Calculated properties

Compound; Space group; Case; Method; Remark; Result
tetragonal MnNi5P; P4/mmm; -; MACE-MPA-0 (machine-learned potential); -; average volume per atom 11.7 Å³/atom
tetragonal Ba2CsP2Rb; P-4m2; -; MS-B86bl; -; average volume per atom 41.8 Å³/atom
orthorhombic Al5As3NP; Imm2; -; MACE-MPA-0 (machine-learned potential); -; E_f -0.52 eV atom⁻¹
tetragonal HfS8Zr3; P-4m2; -; PBE0@PBE; -; computed Eg (direct) 2.576 eV
tetragonal Ca2O5Sc2; P4/mmm; -; DFT (LDA); doubtful: it includes the strain energy of another functional's geometry; E_f -3.43 eV atom⁻¹
orthorhombic Ge2NiSr; Cmcm; -; PBEsol+DMFT; -; "highest long-lived on-site d-electron moment in the paramagnetic (PM) phase 0.063 Bohr magnetons; largest instantaneous d-shell magnetic moment 0.975 Bohr magnetons; quasiparticle mass enhancement 1/Z 1.126"
triclinic Pt8S7Se; P1; -0.8% axial strain in the [010] direction; CHGNet 0.3.0 (machine-learned potential); -; average volume per atom 17.9 Å³/atom
hexagonal Ir6NbTa; P-6m2; -; LAK; -; E_f -0.72 eV atom⁻¹
HfTiV2Ge2; Cmmm; -; PET-OMAD-S (machine-learned potential); -; "highest phonon frequency at q = 0 for the cell used in the calculation 305.4 cm⁻¹; configurational energy (I4mm ordering taken as zero) 2.427 meV per atom"
trigonal N2NbTa; P-3m1; -; MACE-MPA-0 (machine-learned potential); -; "elastic tensor component C44 143.5 GPa; ν (Hill average) 0.321; polycrystalline longitudinal sound velocity 7.366 km s⁻¹; transverse elastic wave velocity in the polycrystal 3.780 km s⁻¹; Debye temperature derived from elastic moduli 568.9 K"
monoclinic CdNaRbTe2; P2/c; -; DFT (LDA); -; computed bandgap 1.27 eV
scheelite lutetium niobate; -; (001) plane strained biaxially by +2.4%; DFT-r2SCAN; -; average volume per atom 12.3 Å³/atom
trigonal HfS2Se4Ta2; P3m1; external pressure of 4 GPa; rev-vdW-DF2; -; density of states within about 0.2 eV of the Fermi energy 0.609 states/eV per atom
YAl3B2N6; P3m1; at 10 GPa; PBE0; -; computed Eg (direct) 3.870 eV
tetragonal Ba2F2Li2STe; P4mm; -; B3LYP; -; "absorption edge at α = 10 μm⁻¹ 5.119 eV; R(589 nm) 11.70 %; n(589 nm) 2.040; extinction coefficient at 589 nm 0.000; n(193 nm) 2.342; extinction coefficient at 193 nm 1.517"
monoclinic Cr2Si3Y2; C2/m; -; DFT-PBEsol; without LO-TO splitting; highest-frequency Γ mode without LO–TO splitting 411 cm⁻¹